DLPNO-CCSD(T)/CBS//B3LYP-D4 plus ωB97M-V/SMD solvation with no outer waters gives the reduction [GeF2(OH)3]⁻ + 2 H⁺ + 2 e⁻ → [GeF2(OH)]⁻ + 2 H2O in aqueous solution (remark: the same calculation in ωB97M-V/SMD missed its lab check; the method's mean absolute error on like measurements is 0.29 V) a standard reduction potential vs SHE of -0.09 V. ωB97M-V/C-PCM//B3LYP-D4 with no outer waters and a literature proton hydration energy predicts that the aqueous half-reaction [Ce(C2H6O7P2)(H2O)7]²⁺ + e⁻ ⇌ [Ce(C2H6O7P2)(H2O)6]⁺ + H2O (ligand, in any protonation state: 1-hydroxyethane-1,1-diphosphonate) (remark: the same calculation in ωB97M-V/SMD missed its lab check) has a standard reduction potential vs SHE of 2.31 V.